{"compound": "GaMgSc3", "space_group": "Cmcm", "method": "r2SCAN", "formation energy per atom [eV per atom]": -0.3}
{"compound": "BaCa2LaCo", "space_group": "P4/mmm", "method": "r2SCAN", "formation energy per atom [eV per atom]": 0.1}
{"compound": "Ta5GaB2", "space_group": "I4/mcm", "method": "r2SCAN", "formation energy per atom [eV per atom]": -0.6}
{"compound": "Rb6PbBr8", "space_group": "R-3", "method": "r2SCAN+rVV10", "formation energy per atom [eV per atom]": -1.8}
{"compound": "AlCo4Sc5", "space_group": "P4/mmm", "method": "r2SCAN", "formation energy per atom [eV per atom]": -0.3}
{"compound": "Sn3P2Se6", "space_group": "P-3", "method": "r2SCAN+rVV10", "formation energy per atom [eV per atom]": -0.2}
{"compound": "YAuIn2", "space_group": "Cmcm", "method": "r2SCAN", "formation energy per atom [eV per atom]": -0.6}
{"compound": "Nb2As", "space_group": "Pmma", "method": "r2SCAN", "formation energy per atom [eV per atom]": -0.6}
{"compound": "C20H28AuS6", "space_group": "P-1", "method": "r2SCAN+rVV10", "formation energy per atom [eV per atom]": -0.1}
{"compound": "SnPb4TeS4", "space_group": "R3m", "method": "r2SCAN+rVV10", "formation energy per atom [eV per atom]": -0.6}
{"compound": "NiCoSrP2", "space_group": "I-4m2", "method": "r2SCAN", "formation energy per atom [eV per atom]": -0.9}
{"compound": "Y2Ir3Ga", "space_group": "R-3m", "method": "r2SCAN", "formation energy per atom [eV per atom]": -0.9}
{"compound": "Cu3BrF4", "space_group": "P-1", "method": "r2SCAN+U", "formation energy per atom [eV per atom]": -1.5}
{"compound": "NaVNH3O3", "space_group": "P63", "method": "r2SCAN", "formation energy per atom [eV per atom]": -1.5}
{"compound": "ordered Cs1.5Li0.5MgBr4", "space_group": "P-3m1", "method": "r2SCAN+rVV10", "formation energy per atom [eV per atom]": -1.9}
{"compound": "La3NiCu", "space_group": "C2/m", "method": "r2SCAN", "formation energy per atom [eV per atom]": -0.1}